First-principles data

LDA + Kubo-Greenwood on PBEsol geometries predicts that structurally amorphous Ta60Ti15N25 (simulated melt quench, clamped nuclei) (remark: the same calculation in r2SCAN missed its lab check on glasses; a learned potential made the glass) has a residual (temperature-independent) part of the resistivity of 176 uOhm cm.
ωB97M-V/C-PCM//B3LYP-D4 predicts that the breaking in water of the silicon–oxygen bond of SiF3-OSiH3, a cluster mimicking SiO2, by NH2OH binding through its own oxygen (3 added explicit waters, c(etchant) = 1 mol/L, along the associative path) (remark: this method missed its lab check; the change with temperature is unreliable) has a log10(k_Eyring/s⁻¹) per bond at 80 °C with 1 mol/L etchant of 5.8.
HSE06-D3(BJ)//r²SCAN+rVV10 with a ωB97M-V cluster correction gives the etch step (*O)SiF3 + CHF3(g) → *OCHF2 + SiF4(g) (CHF3 breaking the last Si-O back bond; once the site has reacted with 2 HF) on amorphous SiO2 slab terminated with OH at an areal density of 4.1 nm⁻² (four-coordinate Si site, Si-F = 1.56/1.57/1.57 Å and Si-O = 1.60 Å in the initial state, 1.60 Å bond dissociates, 1.45 nm² periodic cell) (remark: not checked against measurements; a better way to the gas may need less; one patch of a glass that a learned potential made; one site of one small amorphous model; the surface is metastable, as it has a lower form) an E_des of the gaseous product of 0.32 eV.
HSE06 on r²SCAN geometries gives an O atom (bonded to 2 In and 1 Ga; to 3 In without the defect; 2.74 Å from the defect) at an O vacancy holding two H (charge 0; as two H on metals; the missing O was bonded to 2 In, 1 Ga and 1 Zn; nearest metals Zn at 1.7 Å, Ga at 2.0 Å, In at 2.8 Å, In at 2.8 Å and In at 3.2 Å) in amorphous In-Ga-Zn oxide (In:Ga:Zn = 3:2:1) (remark: such values missed their lab check; a learned potential made the glass; includes a lasting rearrangement of the glass) a ¹⁷O quadrupolar coupling constant C_Q of 5.81 MHz.
HSE06 (partly with r²SCAN force constants) + T-matrix predicts that In on Si's site in β-Si3N4 (P63/m) (charge -3, In relaxed off the site, like an interstitial beside a vacancy) (remark: not checked against measurements; the defect's scattering is probably a little low; a charged defect's resonance can depend on the cell's size; this method makes the pure crystal's conductivity far too high) has a ν_res, lowest resonant scattering frequency of phonons, sharp or broad, from phase shifts of 2.7 THz.
r²SCAN-D4//ωB97X-D3(BJ) predicts that the gas-phase conversion of Rh(CH2CHCH2)3 to Rh(CH2CHCH2)2Br via protonolysis by HBr with release of CH3CHCH2 (remark: the same calculation in ωB97M-V missed its lab check on activation energies) has a ΔH‡(298 K) relative to separated reactants on the singlet surface of 3.1 kJ mol⁻¹.
harmonic transition-state theory on optB88-vdW//rev-vdW-DF2 gives the surface reaction SiHCl3* → SiCl3* + H* over PtSi(011), Si-terminated, axes b < a < c, with a preadsorbed Si density of 15.8 per nm² (cell cross-section 1.58 nm^2) (remark: the same calculation in rev-vdW-DF2 missed its lab check on clean surfaces' barriers; the saddle has no imaginary mode on a rigid slab; the search may have missed a lower arrangement of the layer; may be too fast, as any rise to the separated fragments isn't counted) a log10 k_fwd (s⁻¹) at 200 °C of 4.5, a log10 k_fwd (s⁻¹) at 300 °C of 5.7, a log10 k_fwd (s⁻¹) at 400 °C of 6.6 and a log10 of the probability of reaction per surface impingement from the gas at 300 °C of -5.9.
r²SCAN+rVV10 predicts that La-doped antipolar orthorhombic Pbca Hf0.5Zr0.5O2 with 12.5% La on the cation sites and 3.12% charge-compensating O vacancies on the O sites (epitaxial constraint: polar phase (001), biaxial strain -2%, orientation of lowest energy for this phase, 1 SQS, Hf14Zr14La4O62) has an effective coordination number (ECN) of La of 7.0, an average bond length of La of 2.421 Å, an effective coordination number (ECN) of Hf of 6.6, an average bond length of Hf of 2.127 Å, an effective coordination number (ECN) of Zr of 6.5 and an average bond length of Zr of 2.138 Å.
r²SCAN+rVV10 predicts that vacancy-compensated Zn-doped Pca2₁ Hf0.5Zr0.5O2, Zn on 3.12% of cation sites and vacancies on 1.56% of O sites (Zr16Hf15ZnO63 SQS (one configuration), (001) film strained biaxially by -2%, collective polarization reversal, o-t-o path) has a mean anion displacement between the two polarization states, relative to the cations of 0.567 Å and a path-averaged dynamical charge of the anion of -2.03 e.
DFT-r2SCAN gives a Zn atom (neighbours O at 1.92, 1.95 and 1.98 Å; H at 1.76 Å; nearest metal Zn at 2.73 Å; 1.76 Å from the defect) at an O vacancy holding one H (charge +1; as H on metal; the missing O was bonded to 4 Zn; nearest metals Zn at 1.9 Å, Zn at 2.0 Å, Zn at 2.0 Å, Zn at 2.6 Å and In at 3.0 Å) in amorphous In-Zn-O with In:Zn = 1:5 (remark: not checked against measurements; a learned potential made the glass; without the cell's charged background, about 0.2 eV higher per unit of positive charge; with the core hole its sign may differ) a Zn 1s XPS binding energy shift (initial-state approximation) referenced to the mean of all Zn sites in the defect-free film of 0.67 eV and an initial-state Zn 1s core-level binding energy shift relative to the same atom in the defect-free structure of 0.88 eV.
ωB97M-V/C-PCM//B3LYP-D4 gives the aqueous reaction HF + Sn(OH)3(OSnF3) → SnF4 + Sn(OH)4 (undissociated molecules at 1 mol/L in pure water, no explicit solvent) (remark: checked against only a few measurements) a free energy of reaction ΔGr (T = 25 °C) of -2.0 kJ mol⁻¹.
DFT-r2SCAN predicts that a Ga atom (bonded to 4 O; 2.50 Å from the defect) at an O vacancy holding one H (charge -1; as H on metal; the missing O was bonded to 2 Ga and 1 Zn; nearest metals Ga at 1.7 Å, Zn at 2.0 Å, Ga at 2.5 Å, Zn at 3.0 Å and Ga at 3.1 Å) in amorphous Ga-Zn-O with Ga:Zn = 2:1 (remark: such values missed their lab check; a learned potential made the glass; metals trap two of the electrons) has a ⁷¹Ga C_Q of 31.1 MHz and a quadrupole asymmetry parameter η of 0.79.
HSE06 on r²SCAN geometries predicts that an isolated Mg atom dissolved in borosilicate glass (B/Si = 4/15) (charge state q = +1, electron chemical potential at midgap, average over the cells' most stable sites) (remark: not checked against measurements; the glass is a bond-switching model) has a solution energy referenced to the isolated Mg atom of -0.95 eV.
optB86b-vdW on r²SCAN geometries predicts that Hf on Al's site in Ta2AlC (P63/mmc) (remark: not checked against measurements) has a defect formation energy of dissolved Hf, chemical potentials fixed by bulk Hf and bulk Al of 0.78 eV.
r²SCAN+rVV10//rev-vdW-DF2 predicts that SiH2Cl2(ads) → SiH2Cl(ads) + Cl(ads) on Si-terminated TaSi2(10-12), CH3-precovered at 7.9 nm⁻² (cell cross-section 1.53 nm^2) (remark: the same calculation in rev-vdW-DF2 missed its lab check on clean surfaces' barriers; the surface itself rearranges; an adsorbed state may be short-lived; it may split as it lands; the layer has a lower arrangement that the search missed; the layer rearranges into a higher form than its reference, and a lower one may exist; the barrier may be far too high, as the top wasn't joined to the reactant; no saddle, as the path falls straight to the products; further bonds break past the saddle) has a proposed-path barrier height above the adsorbed initial state of 2.33 eV.
DFT-r2SCAN gives h-BN-like GaN with 8.33% In substitution on the cation sublattice, layers constrained to be planar (lattice-matched in plane to wurtzite (0001), biaxially strained by +1%, one SQS supercell (Ga44In4N48)) (remark: not checked against measurements) an a-axis lattice parameter of 3.246 Å and a unit-cell edge c of 5.065 Å.